We ran HSE on trigonal Ru3Al2Sn (space group P-3m1) (lattice parameters set to Fe3Al2Sn values) and found that its electronic density of states near the Fermi level (within about 0.2 eV) is 0.326 states/eV per atom.